[rev-vdW-DF2] 5-atom Sb cluster on CH3-covered Si(111) with full coverage of one CH3 on each top-layer Si atom, minimum-energy configuration found, non-reacted with the surface (remark: the same calculation in r2SCAN+rVV10 missed its lab check): energy released per atom when isolated adatoms aggregate into the cluster (positive if exothermic) = 2.21 eV, detachment energy of one atom to an isolated adatom = 1.59 eV, average binding energy per atom of the supported cluster, free-atom reference (positive = bound) = 2.36 eV, energy cost of dividing into two surface-bound clusters with 3 and 2 atoms = 2.22 eV
[PBE0-D3(BJ)/SMD//B3LYP-D4] aqueous cleavage of the As-O bond of As(OH)2-OAs(OH)2 (a cluster model of the native oxide of a III-V compound of As) by HCl, adduct-free direct pathway, 1 M etchant as a preformed complex, 3 added explicit waters (remark: this method missed its lab check; the change with temperature is unreliable): log10 of the per-bond transition state theory rate in s⁻¹ at 80 °C with 1 M preformed etchant complex = 4.9
[HSE06 ΔSCF on r2SCAN+rVV10 geometries] hydroxylated monoclinic HfO2(-111) surface (2.3 terminal OH/nm², 2.3 bridging OH/nm²), C atom (in C9H21HfO3; bonded to H, O and 2 C; one of 3 alike) of the adsorbed product of the step O-H* + Hf(OiPr)4 → O-Hf(OiPr)3* + iPrOH, surface coverage 0.76 nm⁻² (remark: not checked against measurements; the product may have lower forms): core-level C 1s binding-energy shift (relative to C bonded to H, O and 2 C in gaseous Hf(OiPr)4) = 0.07 eV
[ωB97M-V//ωB97X-D3(BJ)] AlH2(AsH3)⁺ formation from gaseous AlH3(AsH3)⁺ by neutral loss of H (remark: not checked against measurements): dissociation energy at 0 K = 0.35 eV
[r2SCAN-D4//ωB97X-D3(BJ)] gaseous ZrF2(NMe2)2, name: bis(dimethylamido)difluorozirconium (remark: not checked against measurements; the ion is at best metastable): vertical detachment energy of the anion = 1.14 eV
[harmonic transition-state theory on RPBE//rev-vdW-DF2] dissociation of adsorbed MoF6 into adsorbed MoF5 and F on NH-precovered Mo(110) (5.3 NH per nm²), lateral cell area: 1.12 nm² (remark: the layer rearranges into a higher form than its reference, and a lower one may exist; any barrier to entering the layer is left out; DFT didn't follow the whole path; the saddle is mainly another motion than the bond's breaking; may be too fast, as any rise to the separated fragments isn't counted): log10 of the reactive sticking probability at 300 °C, assuming no blocking by the layer = 0.0
[transition-state theory on r2SCAN-D4//PBE0-D3(BJ) with Lindemann falloff] gas-phase reaction CH3NCHC(CH2)OH → CH2CCHNCH2 + H2O (remark: the same calculation in ωB97M-V missed its lab check on main-group rates): common logarithm of the gas-phase rate coefficient in s⁻¹ at 300 °C, N2 pressure 100 Pa = -16.3
[HSE06 on r2SCAN geometries] amorphous In-Ga-Zn-O (In:Ga:Zn = 2:3:1), In atom (neighbours O at 2.07, 2.09, 2.09, 2.16 and 2.32 Å; nearest metal Ga at 3.11 Å; 2.13 Å from the defect) at an O vacancy (charge +1; the missing O was bonded to 1 In and 2 Ga; nearest metals Ga at 1.7 Å, In at 2.1 Å, Ga at 2.6 Å, Ga at 2.6 Å and Ga at 3.4 Å) (remark: a learned potential made the glass; this form is never the stable one in HSE06): s-like net spin within the atom's PAW radius = 0.013 electrons, atomic p spin population (PAW sphere) = 0.016 electrons, local d spin magnetization in the PAW sphere = 0.009 electrons
[r2SCAN with a full core hole] amorphous In-Ga-Zn oxide (In:Ga:Zn = 1:1:4), O atom (neighbours Zn at 1.93 Å (which has 4 O), Zn at 1.94 Å (4 O), Zn at 1.94 Å (4 O), In at 2.16 Å (6 O)), defect-free, quenched sample 2, 1 eV broadening, energy scale calibrated to ZnO's measured peak (remark: not checked against measurements; a learned potential made the glass): O K-edge XAS peak cross-section (1st of 4 peaks) = 0.84 Mb, X-ray absorption cross-section σ at the 2nd of 4 O K-edge peaks = 0.84 Mb, σ_abs at the 3rd of 4 O K-edge peaks = 0.84 Mb, maximum cross-section of the 4th of 4 peaks in the O K-edge absorption spectrum = 0.58 Mb
[HSE06] 4H-SiC [P63mc], interstitial Ti, net spin 0 μB at charge +4 and 1 μB at charge +3 (remark: an unsure charge correction): (+4/+3) level relative to the valence band maximum = 0.18 eV, (+4/+3) level's depth below the conduction band minimum = 2.96 eV
[r2SCAN-D4//PBE0-D3(BJ)] gas-phase reaction Ga(OMe)3 + NH3 → Ga(NH2)(OMe)2 + MeOH (remark: not checked against measurements): reaction enthalpy at 298 K = 16.0 kJ/mol
[B2GP-PLYP-D3(BJ)//ωB97X-D3(BJ)] O⁺ fragment ion production via e⁻ + POF2 → PF2 + O⁺ + 2e⁻ in the gas phase (remark: not checked against measurements): minimum energy thermochemically required for the reaction at 0 K = 18.70 eV